formula  symmetry  case  functional  remark  substitution energy [eV]
Cu3Au-type PdCu3  -  Au_Pd defect, site fraction 1/8  MACE-MPA-0 (machine-learned potential)  -  0.27
Ti2ZnSn  I4/mmm  Ta_Ti defect, site fraction 1/18  HSE06  -  0.51
TiNb3Mo4  Pmmm  vanadium substituting for niobium (site 1 of 2), site fraction 1/12  r2SCAN  -  0.22
double perovskite La2ZnPtO6  -  S_O defect (site 3 of 3), site fraction 1/24  HSE06  -  2.93
Nb2CN  P63/mmc  Cl_C defect, site fraction 1/8  PET-OMAD-S (machine-learned potential)  -  0.67
RuAl2  Fddd  O substituting for Al, 1 in 16  optB88-vdW  doubtful: it includes the strain energy of another functional's geometry  1.03
Sc4BiAs2  P21/m  Pb_Bi defect, site fraction 1/4  SevenNet-0 (machine-learned potential)  doubtful: it relaxed to a cell whose proportions differ from the given one's by over 8%  0.41
ordered InAs0.75Sb0.25  P-4m2  Te_As defect (site 2 of 2), site fraction 1/12  PET-OMat-S (machine-learned potential)  -  -0.24
Sr2SnO4  Cmce  Re substituting for Sn, 1 in 4  HSE06  -  0.82
beta-bismuth niobate  -  Gd_Bi defect (6-fold site), site fraction 1/4  HSE06  doubtful: it includes the strain energy of another functional's geometry  -6.26
tantalum ditelluride  -  vanadium substituting for tantalum in a sheet, site fraction 1/12  mBEEF  doubtful: it includes the strain energy of another functional's geometry  -0.96
Sb4Se3  C2/m  P_Se defect (site 3 of 3), site fraction 1/18  r²SCAN+D3(BJ)  -  0.77
Ba2PtCu  R3m  Zr substituting for Ba (site 1 of 2), 1 in 14  HSE06  -  1.21
MgCd2HgSe4  I-42m  Ag substituting for Mg, 1 in 4  PBEsol  -  2.88
GeCu2O4  C2/c  Au_Cu defect, site fraction 1/8  r²SCAN+rVV10  doubtful: it includes the strain energy of another functional's geometry  2.73
Ba2ZnO3  C2/c  Pt_Zn defect, site fraction 1/4  MACE-MPA-0+D3(BJ) (machine-learned potential)  -  3.10
CaCu2As2  Cmme  Zn_Cu defect (5-fold site), site fraction 1/12  PBEsol  -  0.22
tribarium silicate  I4/mcm  Re_Si defect, site fraction 1/4  HSE06  doubtful: it includes the strain energy of another functional's geometry  7.18
Ir2AuZn4  Cmmm  Cd_Zn defect (11-fold site), site fraction 1/16  r2SCAN  -  0.65
Fe5Ga  C2/m  In substituting for Ga, 1 in 4  N12  doubtful: it includes the strain energy of another functional's geometry  1.52
VTaO4  I-4m2  Ni_V defect, site fraction 1/5  r²SCAN+rVV10  -  3.18
TaSn3S8  P2/m  Se substituting for S (site 1 of 4), 1 in 16  HSE06+D3(BJ)  -  0.33
MgVI4  R-3m  Ba_Mg defect, site fraction 1/4  r²SCAN+rVV10  -  -1.11
BaAg2SiSe2Te2  C2  As_Se defect, site fraction 1/8  SCAN+rVV10  doubtful: it includes the strain energy of another functional's geometry  1.40
B2 PdCu  -  Re_Cu defect, site fraction 1/16  PBEsol  -  0.93
ordered Sn0.3Ge0.6Si0.1  Cm  C_Ge defect (site 2 of 6), site fraction 1/18  PBEsol  -  2.29
Hf3Zr3CN3  Cm  vanadium substituting for hafnium (next to 3 N), site fraction 1/9  r2SCAN  -  1.27
PdTe5  P2/m  Mn_Pd defect, site fraction 1/4  PET-OMat-S (machine-learned potential)  -  0.55
A15 Ti3Au  -  Fe_Ti defect, site fraction 1/24  vdW-DF  doubtful: it includes the strain energy of another functional's geometry  0.29
zircon-type bismuth orthovanadate  -  H_O defect, site fraction 1/24  HSE06  -  3.63
CuBO2  I-42d  Pb_B defect, site fraction 1/10  HSE06  doubtful: it includes the strain energy of another functional's geometry  7.10
CuAl2-type AgIn2  -  Ta_In defect, site fraction 1/16  MACE-MPA-0 (machine-learned potential)  -  1.98